DFT results

Compound & Symmetry & System & Method & Vacuum work function [eV] \\
\hline
Pd2In & Pnma, orthorhombic & (001) surface plane, 12.4 Å thin film & r²SCAN+rVV10 & 4.40 \\